Simulation summary

YLu3Cu4C4 in I-42m, No. 121
functional: r2SCAN meta-GGA
energy of mixing from YCuC and LuCuC in the P42/mmc structure: 1.466 meV/atom